Simulation summary

Q: What does harmonic transition-state theory on rev-vdW-DF2 give for HN(CH3)2* → CH3NHCH2* + H* on Ru(10-11) (remark: this method missed its lab check on barriers)?
A: The log10(k1/s⁻¹), forward step, T = 200 °C is 8.0, the log10(k1/s⁻¹), forward step, T = 300 °C is 8.8, the log10(k1/s⁻¹), forward step, T = 400 °C is 9.3, the 300 °C reverse rate constant per site at unit coverages, log10(k/s⁻¹) is 4.1 and the log10 of the reaction probability per gas-surface collision at 300 °C is 0.0.

Q: What does r²SCAN ΔSCF give for a Zn atom (with a share of the trapped electrons; neighbours O at 1.96, 2.00 and 2.15 Å; nearest metal Zn at 2.60 Å; 1.76 Å from the defect) at an O vacancy holding one H (charge -1; as H on metal; the missing O was bonded to 1 In and 3 Zn; nearest metals Zn at 1.5 Å, Zn at 1.8 Å, In at 2.0 Å, Zn at 2.5 Å and Zn at 3.1 Å) in amorphous In-Zn mixed oxide with a molar In-to-Zn ratio of 1:3 (remark: not checked against measurements; a learned potential made the glass; it may ionize in a larger cell; metals trap two of the electrons, and in HSE06 such forms are almost never as stable as charge +1; without the cell's charged background, about 0.2 eV higher per unit of positive charge)?
A: The EB(Zn 2p) − ⟨EB(Zn 2p, defect-free film)⟩ is 0.19 eV.

Q: What does PBE0-D3(BJ)//ωB97X-D3(BJ) give for gaseous TiCl(OEt) (name: chloro(ethoxo)titanium) (remark: not checked against measurements)?
A: The vertical ionization potential is 7.32 eV, the adiabatic ionization energy (AIE) is 7.03 eV, the VEA is 0.66 eV, the electron affinity E(optimized neutral) − E(optimized anion) is 0.71 eV and the vertical detachment energy (VDE) of the anion is 0.74 eV.

Task: estimate the PBE0-D3(BJ)//ωB97X-D3(BJ) result for gaseous VCl3(NHMe) (name: trichloro(methylamido)vanadium) (remark: not checked against measurements; the double hybrid and the other functionals disagree; the ion is at best metastable).
Answer: adiabatic ionization energy (AIE) 8.58 eV

Q: What does ωB97M-V//r²SCAN+rVV10 give for the reaction Zn(HCOO)* + F* + HCOOH(g) → Zn(HCOO)2* + HF(g) at a top Zn atom (originally bonded to 5 F) on ZnF2(110) (1.65 nm² cell) (remark: not checked against measurements; a state may be metastable)?
A: The ligand-uptake reaction energy is -0.16 eV.

Task: estimate the r2SCAN result for a Zn atom (neighbours O at 1.93, 1.96, 2.02 and 2.24 Å; nearest metal Ga at 2.89 Å; 4.42 Å from the defect) at an O vacancy holding one H (charge 0; as H on metal; the missing O was bonded to 3 Ga; nearest metals Ga at 1.9 Å, Ga at 1.9 Å, Ga at 2.0 Å, Ga at 3.6 Å and Zn at 3.7 Å) in amorphous Ga-Zn mixed oxide with a molar Ga-to-Zn ratio of 5:1 (remark: a learned potential made the glass; this form is never the stable one in HSE06).
Answer: l = 0 component of the spin population in the atom's PAW augmentation sphere 0.004 electrons, np↑ − np↓ within the atomic PAW sphere 0.002 electrons and d contribution to the atomic spin moment inside the PAW sphere 0.002 electrons

Task: estimate the rev-vdW-DF2 result for SiBr2Cl2* → SiBr2Cl* + Cl* on the Si-terminated NbSi2(10-12) surface (remark: this method missed its lab check; a lower path, on which other bonds change too, may exist).
Answer: activation energy from the adsorbed reactant 0.37 eV and apparent activation barrier, referenced to the gas-phase reactant -0.10 eV

Task: estimate the ωB97M-V//ωB97X-D3(BJ) result for the gas-phase dissociation AlMe(nPr)⁺ → AlMe⁺ + nPr (remark: not checked against measurements).
Answer: dissociation energy at 0 K 3.55 eV

Task: estimate the scalar-relativistic Hartree-Fock result for the boron–selenium neutral-atom pair in isolation (b = 0 trajectory on the lowest electronic state found, as a function of relative translational energy) (remark: not checked against measurements).
Answer: r_min at 1000 eV 0.3533 Å and r_min at 3000 eV 0.2112 Å

Q: What does r²SCAN+rVV10 give for initially bare W(110), after adsorbing 21.2 H per nm² (0.85 nm² cell) (remark: this method missed its lab check on level shifts)?
A: The electronic work function is 4.83 eV and the ΔWF vs. unmodified surface is -0.10 eV.

Q: What does HSE06 ΔSCF on r²SCAN+rVV10 geometries give for a C atom (in C2H8N, which has no bond to the surface; bonded to 3 H and N; one of 2 alike) of reacted HNMe2 (turned into C2H8N (with H from the slab, with no bond to the surface)) on amorphous SiO2 with 4.1 OH per nm² (coverage 0.69 per nm²) (remark: not checked against measurements; one small patch, and a learned potential made the glass; the surface is metastable, as it has a lower form; other products may be lower)?
A: The core-level C 1s binding-energy shift (relative to C bonded to 3 H and N in gaseous HNMe2) is 0.83 eV.

Task: estimate the PBE0-D3(BJ)//ωB97X-D3(BJ) result for the MoH2⁻ + F dissociation channel of electron attachment to an isolated MoH2F molecule (remark: not checked against measurements).
Answer: reaction threshold energy from thermochemistry at 0 K 4.07 eV